Simulation summary

tetragonal Fe₃Na₄As₄ (P-42m) by GGA-PBE → net magnetic moment μ 0.16 μB per atom
rhombohedral CrRbO₂ (R-3m) by r2SCAN meta-GGA → bulk modulus (K) 126 GPa, G 78 GPa, tensile modulus 194 GPa
cubic Cu₄Mg₃Sc (Im-3m) by r2SCAN meta-GGA → bulk modulus 80 GPa
tetragonal GaMnLa₂O₆ (I4/mmm) by r2SCAN meta-GGA → maximum local magnetic moment 3.20 μB, magnetic polarization J 0.39 T, unsigned degree of spin polarisation at E_F 100 %, energy gain of the FM state over the most stable alternative spin configuration 13.9 meV per magnetic atom